| formula | space group | case | method | remark | result | measured |
|---|---|---|---|---|---|---|
| trigonal Hf$_{3}$S$_{4}$Te$_{2}$ | P3m1, trigonal | point defect Ta$_{Hf}$ (site 2 of 3), 1 in 12 | r2SCAN+D3(BJ) | - | substitution energy 2.61 eV | - |
| (100)-oriented tetragonal Au$_{2}$CaIn$_{2}$ surface | I4/mmm, tetragonal | 8.6 Å film | WC | doubtful: it includes the strain energy of another functional's geometry | surface energy 0.77 J/m² | - |
| tetragonal Pd$_{6}$TaTe | P4/mmm, tetragonal | - | DFT-r2SCAN | - | lattice constant a 3.969 Å; lattice constant c 8.204 Å | - |
| (100)-oriented tetragonal Al$_{4}$InPSb$_{4}$ surface | I$\bar{4}$, tetragonal | 9.6 Å film | DFT-r2SCAN | - | electron affinity 4.41 eV | - |
| rhombohedral Pt$_{3}$Se$_{4}$Te$_{2}$ | R3, rhombohedral | point defect As$_{Te}$ (site 2 of 2), 1 in 8 | HSE06+D3(BJ) | doubtful: it includes the strain energy of another functional's geometry | substitution energy -0.02 eV | - |
| Ir2Cu3 | R-3m | - | DFT-PBEsol | - | bulk modulus 237 GPa | - |
| orthorhombic AuCsPRb | Amm2, orthorhombic | point defect V$_{Au}^{×}$, 32-atom cell | DFT-r2SCAN | doubtful: the moment doesn't fit the electron count, so bands are partly filled on this k-mesh | calculated widest gap near the Fermi level 0.938 eV; calculated gap between filled and empty levels 0.000 eV | - |
| (100)-oriented tetragonal Ca$_{2}$Zn$_{3}$ surface | P4/mbm, tetragonal | 7.0 Å film | DFT-r2SCAN | doubtful | density of states within about 0.2 eV of the Fermi level 0.650 states/eV per atom | - |
| Ag$_{2}$Pt$_{3}$ | - | film, in (0001) orientation,, about 12 Å thick, with Ni for the outermost Pt | rev-vdW-DF2 | - | density of states within about 0.2 eV of the Fermi level 1.606 states/eV per atom; spin polarisation near the Fermi level -76.07 %; largest spin moment on one atom 0.572 μB | - |
| hexagonal AuInMg | P$\bar{6}$2m, hexagonal | point defect Au$_{Mg}^{×}$, 27-atom cell, from the pure elements | SCAN+rVV10 | doubtful: it includes the strain energy of another functional's geometry | formation energy 1.07 eV | - |
| perovskite O$_{3}$TiY | Pnma, orthorhombic | - | r2SCAN0 | - | calculated gap between filled and empty levels 3.369 eV; largest spin moment on one atom 0.753 μB | ordered moment 0.77 μB (powder, for Ti, low temperature, neutron diffraction) |
| InO$_{4}$V-V | - | point defect Ru$_{In}$, 1 in 8 | DFT-r2SCAN | - | calculated widest gap near the Fermi level 0.690 eV; calculated gap between filled and empty levels 0.586 eV | - |